First-principles data

Within r²SCAN, S substituting for Si at the TiSi(001)/Si(111) interface (1.95×10¹⁴ cm⁻²) (remark: a lone dopant may differ; an idealized interface; this method failed its lab check) is found to have a change in n-type Schottky barrier height (doped − undoped) of -0.10 eV.
Within r²SCAN, zinc substituting for gallium at the Pd(001)/GaAs(001) interface (1.56×10¹⁴ cm⁻²) (remark: an idealized interface; this method failed its lab check on Si and Ge) is found to have a change in n-type Schottky barrier height (doped − undoped) of 0.30 eV.
magnesium substituting for gallium at the Pt(001)/GaAs(001) interface (1.56×10¹⁴ cm⁻²) was studied in r²SCAN (remark: the Fermi level reaches a band edge; an idealized interface; this method failed its lab check on Si and Ge), where its change in n-type Schottky barrier height (doped − undoped) equals 0.34 eV.
Within HSE06, TiN(001) contact to Si(001) with tellurium substituted for silicon at the interface (1.35×10¹⁴ cm⁻²) (remark: a coarse k-mesh; a lone dopant may differ; an idealized interface; the same calculation in r2SCAN failed its lab check) is found to have a change in n-type Schottky barrier height (doped − undoped) of 0.03 eV.
Within HSE06, As in place of Si at the interface of Pt2Si(001) on Si(001) (1.69×10¹⁴ per cm²) (remark: the Fermi level reaches a band edge; an idealized interface; the same calculation in r2SCAN failed its lab check) is found to have a change in n-type Schottky barrier height (doped − undoped) of -0.29 eV.
Within r²SCAN, Sn in place of Si at the interface of TiSi(010) on Si(110) (0.8×10¹⁴ per cm²) (remark: an idealized interface; this method failed its lab check) is found to have a change in n-type Schottky barrier height (doped − undoped) of 0.03 eV.
Cl as an interstitial at the interface of HfSi2(010) on Si(001) (0.42×10¹⁴ per cm²) was studied in r²SCAN (remark: another sort of site lies lower; an idealized interface; this method failed its lab check), where its change in n-type Schottky barrier height (doped − undoped) equals 0.00 eV.
interstitial Cl at the Ti(0001)/4H-SiC(0001) interface (3.05×10¹⁴ cm⁻²) was studied in HSE06 (remark: a lone dopant may differ; an idealized interface; the same calculation in r2SCAN failed its lab check on Si and Ge), where its change in n-type Schottky barrier height (doped − undoped) equals 0.01 eV.
Se substituting for Ge at the PdGe(001)/Ge(111) interface (1.2×10¹⁴ cm⁻²) was studied in HSE06 (remark: a coarse k-mesh; an idealized interface; the same calculation in r2SCAN failed its lab check), where its change in n-type Schottky barrier height (doped − undoped) equals 0.06 eV.
S substituting for Si at the type-B CoSi2(111)/Si(111) interface (1.95×10¹⁴ cm⁻²) was studied in HSE06 (remark: a lone dopant may differ; an idealized interface; the same calculation in r2SCAN failed its lab check), where its change in n-type Schottky barrier height (doped − undoped) equals -0.31 eV.
Within HSE06, C in place of Si at the interface of CoSi2(111) on Si(111), type B (1.95×10¹⁴ per cm²) (remark: another sort of site lies lower; a nearly equal site gives another shift; a lone dopant may differ; an idealized interface; the same calculation in r2SCAN failed its lab check) is found to have a change in n-type Schottky barrier height (doped − undoped) of -0.08 eV.
Ga substituting for Si at the WSi2(110)/Si(111) interface (0.49×10¹⁴ cm⁻²) was studied in r²SCAN (remark: a nearly equal site gives another shift; an idealized interface; this method failed its lab check), where its change in n-type Schottky barrier height (doped − undoped) equals 0.10 eV.
NiSi2(001) contact to Si(001) with boron substituted for silicon at the interface (0.84×10¹⁴ cm⁻²) was studied in r²SCAN (remark: a nearly equal site gives another shift; an idealized interface; this method failed its lab check), where its change in n-type Schottky barrier height (doped − undoped) equals 0.16 eV.
Within HSE06, magnesium substitution for indium at the TiN(001)/InP(001) interface (1.43×10¹⁴ cm⁻²) (remark: a nearly equal site gives another shift; the Fermi level reaches a band edge; a coarse k-mesh; a lone dopant may differ; an idealized interface; the same calculation in r2SCAN failed its lab check on Si and Ge) is found to have a change in n-type Schottky barrier height (doped − undoped) of 0.76 eV.
Sn in place of Ge or Si at the interface of Ti5Si3(0001) on Si0.5Ge0.5(111) (1.88×10¹⁴ per cm²) was studied in r²SCAN (remark: another sort of site lies lower; an idealized interface; this method failed its lab check), where its change in n-type Schottky barrier height (doped − undoped) equals -0.05 eV.
germanium substituting for gallium at the Au(001)/GaAs(001) interface (1.56×10¹⁴ cm⁻²) was studied in HSE06 (remark: a coarse k-mesh; an idealized interface; the same calculation in r2SCAN failed its lab check on Si and Ge), where its change in n-type Schottky barrier height (doped − undoped) equals -0.16 eV.